Computed values

We ran HSE06 on r2SCAN+rVV10 geometries on monoclinic (P21/c) Hf0.5Zr0.5O2 with Ba on 6.25% of the cation sites and compensating vacancies on 3.12% of the O sites (stress-free, one quasi-random Hf15Zr15Ba2O62 cell) (remark: not checked against measurements) and found that its calculated band-gap energy (counting any defect levels) is 5.43 eV.

When H interstitial near the interfaces of HfO2 on SiO2 on Si(001) (6.5 Å from interface 1 into the Si, upper Si(001)–SiO2 interface, q = +1: bonded to 2 Si, q = -1: bonded to 1 Si) is calculated with HISS (remark: one site in one model; its depth differs with its charge; the same calculation in HSE06 missed its lab check), the U_eff = E(q+1) + E(q−1) − 2E(q) at q = 0 is -0.19 eV.

When a free-standing 1.16 nm thick (100) film of Ir (space group Fm-3m) (6 atomic layers, with 6.7 H atoms/nm² adsorbed in an ordered layer on the top face, 300 K, current along [011]) is calculated with PBEsol on rescaled r2SCAN geometries (remark: not checked against measurements), the conductance per unit width in the ballistic limit (Fermi energy shifted by -0.2 eV) is 21.4 G₀/nm, the conductance per unit width in the ballistic limit (Fermi energy shifted by -0.1 eV) is 20.0 G₀/nm, the conductance per unit width in the ballistic limit (Fermi energy shifted by +0.1 eV) is 19.4 G₀/nm and the conductance per unit width in the ballistic limit (Fermi energy shifted by +0.2 eV) is 20.2 G₀/nm.

We ran r2SCAN with HSE06 band edges + a polaron self-interaction correction on Ta on Pb's site in tetragonal PbTiO3 (space group P4mm) (in the growth that favours it most, with chemical potentials relative to the elements of -4.48 eV for Ta and 0 eV for Pb) (remark: not checked against measurements) and found that its formation energy at the VBM for charge state +2 is -0.60 eV.

We ran PBEsol ΔSCF on r2SCAN+rVV10 geometries on a Cl atom (in ClSi; bonded to Si) of reacted Si2Cl6 (split into Cl3Si2 (on Co) and 3 × Cl (on Co)) on bare Co(0001) surface (adsorbed at a surface density of 1.19 × 10¹⁴ per cm²) (remark: not checked against measurements; other products may be lower) and found that its ΔEB(Cl 2p3/2) relative to Si-bonded Cl in Si2Cl6 gas with the surface's pre-adsorption work function added is -2.15 eV.

When a Si dangling bond with two C back-bonds and one N back-bond near the nitridated SiO2/4H-SiC(11-20) interface (0.6 Å into the 4H-SiC from interface 1, total charge 0, reaction: Si• + HF → Si-F + H) is calculated with r²SCAN (remark: one path at one site in one model; the products have a lower arrangement; not checked against measurements), the reverse barrier is 1.12 eV and the energy of reaction (final minus initial state) is -0.39 eV.

When a titanium-for-silicon substitution (Ti_Si) in β-trisilicon tetranitride (space group P63/m) (neutral defects, 1 × 10²⁰ cm⁻³, directionally averaged) is calculated with PBEsol (partly with r2SCAN force constants) + T-matrix and Boltzmann transport (remark: the same calculation in r2SCAN missed its lab check; this method makes the pure crystal's conductivity far too high), the defect contribution to the thermal resistivity at 300 K is 5.2 m K/kW.

When one CH4 molecule in amorphous H12Si108 (a-Si:H, 10 at.% H) (lowest-energy site in one cell, centered 2.09 Å from the nearest atom of the pristine glass, shortest H–H contact 2.06 Å) is calculated with PBE0-D3(BJ) on r2SCAN+rVV10 geometries (remark: not checked against measurements; a learned potential made the glass), the E_sol (vs. free gas, < 0 if bound) is 0.08 eV.

We ran LDA on Ga-doped tetragonal (P42/nmc) ZrO2 with Ga on 6.25% of cation sites and compensating vacancies on 1.56% of O sites (epitaxially strained to the (001) plane of the polar phase at -1% biaxial strain, in its own lowest-energy orientation, single Zr30Ga2O63 SQS) (remark: the same calculation in r2SCAN+rVV10 missed its lab check) and found that its tr(ε^S)/3 (static, relative) is 35.3, its out-of-plane static permittivity at fixed strain, fourfold axis in plane is 42.8, its minimum principal static dielectric constant (clamped, constant strain) is 20.6, its intermediate principal value of the clamped static dielectric tensor is 42.2 and its highest principal static relative permittivity at constant strain is 43.2.

We ran transition-state theory on rev-vdW-DF2//r2SCAN+rVV10 on the reaction Hhfac → hfac* + H* (by O-H scission; Hhfac = hexafluoroacetylacetone (enol)) on pristine Ru(0001) (cell footprint 1.01 nm², gas pressure set to 10 Pa) (remark: this method missed its lab check on sticking probabilities; with estimated vibrations) and found that its common logarithm of the forward reaction rate coefficient (per second, from the adsorbed state) at 250 °C is 7.5.

We ran LAK on r2SCAN geometries on a Zn atom (bonded to 5 O; to 4 O without the defect; 3.27 Å from the defect) at an O vacancy holding one H (charge -1; as H on metal; the missing O was bonded to 1 In, 1 Ga and 2 Zn; nearest metals Ga at 1.5 Å, In at 1.9 Å, Zn at 2.2 Å, In at 3.0 Å and In at 3.6 Å) in non-crystalline In–Ga–Zn oxide with [In]:[Ga]:[Zn] = 2:1:2 (remark: such values missed their lab check; a learned potential made the glass; metals trap two of the electrons, and in HSE06 such forms are almost never as stable as charge +1; the sign means little, as η is near 1) and found that its zinc-67 quadrupolar coupling C_Q is 18.9 MHz.

When a Cl atom (in BCl2; bonded to B; one of 2 alike) of reacted BCl3 (split into CH3BCl2 (with CH3 from the slab, with no bond to the surface) and Cl (on Si)) on (101) surface of α-cristobalite SiO2 bearing 2.4 trimethylsiloxy and 2.4 OH groups per square nanometer (adsorbed at a surface density of 0.61 × 10¹⁴ per cm²) is calculated with r2SCAN on r2SCAN+rVV10 geometries (remark: one of several forms of this termination; other products may be lower), the Cl Bader charge (ground state) is -0.71 e, the final-state partial charge on Cl from Bader analysis, including the charge of the core hole is 0.05 e, the gain in QTAIM electron population of the adsorbate due to the core hole (exaggerates the charge transfer) is 0.20 and the max–min spread in initial-state Cl 2p3/2 chemical shifts among like atoms is 0.07 eV.

We ran PBE0-D3(BJ)//ωB97X-D3(BJ) on the gas-phase dissociative ionization e⁻ + BMe2(OSiMe3) → BMe(OSiMe3)⁺ + CH3 + 2 e⁻ (remark: not checked against measurements) and found that its thermochemical reaction threshold ΔE(0 K) is 9.30 eV.

We ran r²SCAN on an In atom (bonded to 6 O; 3.60 Å from the defect) at interstitial H (charge -1; as a hydroxyl; nearest metals Zn at 2.4 Å, Ga at 2.9 Å, In at 2.9 Å, In at 2.9 Å and In at 3.0 Å) in non-crystalline In–Ga–Zn oxide with [In]:[Ga]:[Zn] = 2:1:1 (remark: such values missed their lab check, which had only other elements; a learned potential made the glass; it may ionize in a larger cell; metals trap two of the electrons, and in HSE06 such forms are almost never as stable as charge +1) and found that its C_Q(¹¹⁵In) is 225 MHz and its ηQ is 0.68.

We ran r2SCAN+rVV10 on the etch step *AlCl + *OH + HCl(g) → *AlCl-Cl + H2O(g) (HCl turning OH into H2O) on chlorinated α-Al2O3(0001), with 5.1 terminal Cl and 5.1 bridging OH per nm² (1.37 nm² supercell) and found that its product-state length of the new Al-Cl bond is 2.15 angstrom.

When a sulfur-for-phosphorus substitution (S_P) in indium monophosphide (InP) is calculated with DD-RSH-CAM (remark: this method missed its lab check), the max. stable charge state q is 1 e and the lowest stable charge state is 0.00 e.

When the reactant complex of the gas-phase protolysis TaF5 + CH3OH → Ta(CH3O)F4 + HF (singlet) is calculated with ωB97X-D3(BJ), the separation of the hydrogen and fluorine atoms between which the reaction forms a bond is 2.33 angstrom and the Mayer bond order of the H–F bond formed in the reaction is 0.00.

We ran PBE0-D3(BJ)/SMD//B3LYP-D4 on hydrolytic Si–O bond scission of Si(OCH3)2(CH2CH2CH3)-OCH3 by H3O⁺ in aqueous acid (associative attack at 1 molar etchant, with 3 more water molecules included explicitly) (remark: this method missed its lab check; the change with temperature is unreliable; probably too high, as the hydronium must stay beside the bond) and found that its log10 of the per-bond transition state theory rate in s⁻¹ at 80 °C in 1 M etchant is -2.1 and its log10 of the per-bond transition state theory rate in s⁻¹ at 160 °C in 1 M etchant is -1.1.

When CHC adsorbed on Rh(111) precovered with 3.0 I per nm² (1.01 nm² cell) is calculated with rev-vdW-DF2, the smallest bond length between C of the adsorbate and Rh of the surface is 1.95 angstrom, the internal C-C bond length of the adsorbate is 1.40 angstrom and the d(C–H) in the adsorbate is 1.09 angstrom.

We ran r²SCAN on the polar Pca2₁ phase of ZrO2 with 6.25 cat.% Sc and compensating vacancies on 1.56% of O sites (Zr30Sc2O63 SQS (one configuration), (111) film, in-plane strain +1% biaxial, single domain, long axis labelled 1, polarization axis labelled 3 with its sense taken from the fluorite parent) (remark: not checked against measurements) and found that its d33,eff of a clamped film along the film normal is -0.60 pm/V.

We ran RPBE on rescaled PBEsol geometries on the [1-11] step on the (110) surface of cubic elemental tantalum (Ta) (space group Im-3m) (obtained from the unreconstructed stepped (3 2 -1) surface with single-layer steps and 6.7 Å terraces) (remark: the same calculation in r2SCAN+rVV10 missed its lab check) and found that its ledge formation energy per edge repeat unit is 472 meV and its step line energy is 163.1 meV/Å.

When the Ru monomer on a monolayer of Co strained pseudomorphically to Cu(100) is calculated with transition-state theory on PBEsol (remark: not checked against measurements; the adatom is metastable, as it's lower once it enters or rearranges the surface; the added element's arrangement is assumed), the hop frequency per pathway in the easiest direction at 25 °C is 0.0015 s⁻¹, the hop frequency per pathway in the easiest direction at 100 °C is 1.7 s⁻¹, the hop frequency per pathway in the easiest direction at 250 °C is 5400 s⁻¹ and the hop frequency per pathway in the easiest direction at 400 °C is 470000 s⁻¹.

We ran HSE06 on r2SCAN geometries on a Ga atom (bonded to 4 O; 2.78 Å from the defect) at an O vacancy (charge 0; the missing O was bonded to 3 In and 1 Ga; nearest metals In at 1.5 Å, In at 2.1 Å, In at 2.4 Å, Ga at 2.8 Å and In at 3.7 Å) in non-crystalline InGaZnO4 formed by cooling at 270 kelvin per picosecond (remark: such values missed their lab check; a learned potential made the glass) and found that its ⁷¹Ga quadrupole coupling constant (C_Q) is 26.4 MHz.

When a free-standing (001) film of 6 cation layers cut from anatase (I41/amd) TiO2 (2×2 cell, with 1 × (O replaced by 2 F) on each face per 57 Å² cell) is calculated with one-shot HSE06 on r2SCAN+rVV10 orbitals and geometries (remark: not checked against measurements), the γ_surf (mean of both faces, relative to the crystal and free HF and H2O at 0 K) is 0.48 J/m2, the total-energy change per oxygen atom of the bare film replaced by 2 F, with uptake of HF and release of H2O (exothermic if negative) is -2.163 eV and the IE shift vs. bare film (from bulk Ev, avg. of both faces) is 0.77 eV.

We ran ωB97X-D3(BJ) on gaseous Zn(iPr-amd)(C2H5) (iPr-amd: N,N'-diisopropylacetamidinate) and found that its electric dipole magnitude is 2.88 D.

When the reaction CH2OH* → HCHO* + H* on Co/Si-terminated CoSi2(110) is calculated with optB88-vdW//rev-vdW-DF2 (remark: not checked against measurements), the ΔE_rxn (species adsorbed separately) is -0.72 eV.

When an In atom (bonded to 5 O; to 6 O without the defect; 3.64 Å from the defect) at an O vacancy holding one H (charge -1; as H on metal; the missing O was bonded to 3 In; nearest metals In at 1.8 Å, In at 2.0 Å, In at 2.5 Å, Zn at 2.6 Å and In at 3.6 Å) in amorphous In-Ga-Zn oxide (In:Ga:Zn = 3:1:1) is calculated with r²SCAN (remark: such values missed their lab check, which had only other elements; a learned potential made the glass; metals trap two of the electrons, and in HSE06 such forms are almost never as stable as charge +1), the C_Q(¹¹⁵In) is -354 MHz and the ηQ is 0.37.

When a Ga atom (bonded to 4 O; 2.31 Å from the defect) at an O vacancy (charge +2; the missing O was bonded to 1 Ga and 3 Zn; nearest metals Zn at 1.8 Å, Zn at 2.3 Å, Zn at 2.3 Å, Ga at 2.3 Å and Ga at 3.2 Å) in non-crystalline In–Ga–Zn oxide with [In]:[Ga]:[Zn] = 1:1:4 is calculated with r²SCAN (remark: not checked against measurements; a learned potential made the glass; includes a lasting rearrangement of the glass; without the cell's charged background, about 0.2 eV higher per unit of positive charge; with the core hole its sign may differ), the initial-state Ga 1s core-level shift (CLS) from the mean Ga binding energy in the defect-free film is 0.20 eV and the defect-induced initial-state shift in the Ga 1s binding energy of the same atom is -0.15 eV.

We ran PBEsol on HSE06 geometries on Sb on Hf's site in HfZrO4 (space group Pc) (polar orthorhombic phase, Hf and Zr in alternate (001) planes, charge -2, spin 1/2, about C1 symmetry, nucleus: O with 1 Hf at 2.01 Å and 2 Zr at 2.08 to 2.17 Å, 2.17 Å from the atom with the most spin) (remark: this charge is never the stable one; a lower, rearranged state exists) and found that its isotropic hyperfine parameter a for ¹⁷O is -0.34 MHz, its uniaxial hyperfine constant b of the oxygen-17 nucleus (A∥ = a + 2b) is -4.12 MHz, its quadrupolar coupling constant χ of oxygen-17 is 0.52 MHz and its spin density integrated over the atom's Voronoi cell is 0.060 electrons.

When the adsorbed product of the step Co(C5H5)(CO)* → Co(C5H5)* + CO* (earlier: CoCp(CO)2 dissociates at its bond to CO) on bare Mo(110) (coverage 0.89 per nm²) is calculated with r2SCAN on r2SCAN+rVV10 geometries (remark: the product may have lower forms), the work function with the adsorbate present is 4.37 eV.

When the magnesium–vacancy complex (Mg_Si–V_C) in 4H-carborundum (4H polytype, charge -1, spin 1/2, on the hexagonal site of C and the quasi-cubic site of Si, about Cs symmetry, nucleus: Si with 3 C at 1.87 to 1.91 Å, 3.2 Å from the atom with the most spin, mean of 2 alike) is calculated with r2SCAN on HSE06 geometries, the spin density integrated over the atom's Voronoi cell is 0.096 electrons.

We ran r²SCAN on polar orthorhombic (Pca21) Hf0.5Zr0.5O2 with Ba on 3.12% of the cation sites and compensating vacancies on 1.56% of the O sites ((111) film at -1% biaxial strain, one quasi-random Zr16Hf15BaO63 cell, single domain, axis 1 the long one and 3 along the polarization as counted from fluorite) (remark: not checked against measurements) and found that its elastic stiffness C44 is 90 GPa, its elastic stiffness C55 is 87 GPa and its elastic stiffness C66 is 120 GPa.